Simulation summary

1. bare (0001) face of ruthenium, full inhibitor layer of (3-aminopropyl)triethoxysilane (bound by APTES → SiC9H22NO3* + ½ H2), 1.57 nm² cell, 1.3 molecules per nm²: r2SCAN+rVV10 diameter of the widest opening once the most weakly held molecule is removed 6.9 Å, fraction of the surface covered by the molecules' van der Waals spheres 0.79, diameter of the widest opening 3.0 Å, mean height of the molecules' top atoms above the surface 7.2 Å